{"formula": "hydroxylated m-HfO2(-111) with terminal and bridging OH coverages of 2.3 and 2.3 nm⁻²", "case": "intact adsorbed SiMe2Cl2, surface coverage 0.76 nm⁻²", "xc": "r2SCAN on r2SCAN+rVV10 geometries", "remark": "partly dissociated, with a bond stretched by over 18%; at best metastable, as a reacted form is lower", "adsorbate-induced VL shift vs. the surface before adsorption [eV]": 0.06}
{"formula": "thermally activated ALD of Ir on the (211) face of iridium by dosing (EtCp)Ir(1,3-CHD) and then NH3", "case": "doses: 10 Pa for 2 s then 100 Pa for 10 s, with 5 s purges, chd: 1,3-cyclohexadiene", "xc": "a mean-field microkinetic model on RPBE//rev-vdW-DF2 (worse than guessing on published processes)", "remark": "this model missed its lab check; every site acts as a step edge in the model; the precursor already loosens a ligand as it lands; the model has no sink for the precursor's carbon, so any that stays limits growth; near this end, growth that counts as self-limited may still rise with the dose", "lowest deposition temperature within the ALD window, scanned from 50 to 400 °C [°C]": 325}
{"formula": "OH-terminated α-cristobalite SiO2(101) with 4.9 single Si-OH groups per nm²", "case": "band of the O-H stretch of weakly hydrogen-bonded OH bonded to Si (the higher in wavenumber of 2 such; 2 modes per cell) at the reacting site before the step O-H* + Mo(NMe2)4 → O-Mo(NMe2)3* + HNMe2, simulation cell of 1.6 nm²", "xc": "rev-vdW-DF2", "remark": "such values missed their lab check in r2SCAN+rVV10", "harmonic freq. (intensity-weighted avg.) [cm-1]": 3623}
{"formula": "beta-Ga2O3", "sg": "C2/m", "case": "cobalt substituting for gallium, 4i Wyckoff site, 6 O neighbours, mean distance 2.00 Å", "xc": "HSE06", "remark": "less sure for a partly filled d or f shell; the host's gap may be too narrow; this method missed its lab check", "trap level Et − Ev (+/0) [eV]": 0.95, "trap depth Ec − Et (+/0) [eV]": 3.26, "trap level Et − Ev (0/-) [eV]": 2.51, "trap depth Ec − Et (0/-) [eV]": 1.70}